Simulation summary

chlorinated m-HfO₂(1̄11) with 9.2 Cl/nm², reaction Hf* + Cl* + Hacac(g) → Hf(acac)* + HCl(g) at a top Hf atom (originally bonded to 4 O and 3 Cl), 1.31 nm² cell by HSE06-D3(BJ)//r2SCAN+rVV10 (remark: not checked against measurements; includes the strain of a crowded layer; may include a rearrangement of the surface) => reaction energy of ligand uptake -0.88 eV
ScF3(100) at its sixfold site, reaction Sc* + F* + HCl(g) → ScCl* + HF(g) at a top Sc atom (originally bonded to 6 F), 1.62 nm² cell by RPBE//r2SCAN+rVV10 (remark: not checked against measurements) => reaction energy of ligand uptake 0.32 eV